Calculated properties

r2SCAN meta-GGA run on Cs3N3Re (space group P21/c) finished: density = 5.90 g/cm^3, decomposition energy (negative if stable) = -15 meV per atom, cohesive energy Ec = 3.85 eV atom⁻¹
r²SCAN+rVV10 run on Cs4HfSe4 (space group I-42m) finished: density = 4.54 g/cm^3, decomposition energy (negative if stable) = 29 meV per atom, cohesive energy Ec = 3.82 eV atom⁻¹
r²SCAN+rVV10 run on BLuRh3 (space group Pm-3m) finished: density = 11.67 g/cm^3, decomposition energy (negative if stable) = -50 meV per atom, cohesive energy Ec = 6.52 eV atom⁻¹, total DOS at the Fermi energy = 0.63 per eV per atom
r2SCAN meta-GGA run on Ca2Co12P7 (space group P-6) finished: density = 6.72 g/cm^3, decomposition energy (negative if stable) = -25 meV per atom, cohesive energy Ec = 4.66 eV atom⁻¹, total DOS at the Fermi energy = 0.23 per eV per atom
r²SCAN+U run on La5O12V2 (space group C2) finished: density = 5.73 g/cm^3, decomposition energy (negative if stable) = 26 meV per atom
r2SCAN meta-GGA run on NTi3Zr (space group Pm-3m) finished: density = 5.43 g/cm^3, decomposition energy (negative if stable) = 137 meV per atom, cohesive energy Ec = 5.66 eV atom⁻¹, total DOS at the Fermi energy = 0.85 per eV per atom
r2SCAN meta-GGA run on AuLa3Pt8 (space group R3m) finished: density = 15.54 g/cm^3, decomposition energy (negative if stable) = -25 meV per atom, cohesive energy Ec = 6.08 eV atom⁻¹, total DOS at the Fermi energy = 0.56 per eV per atom
r2SCAN meta-GGA run on B4CeNi (space group I4/mmm) finished: density = 6.50 g/cm^3, decomposition energy (negative if stable) = -16 meV per atom, cohesive energy Ec = 6.18 eV atom⁻¹, total DOS at the Fermi energy = 0.69 per eV per atom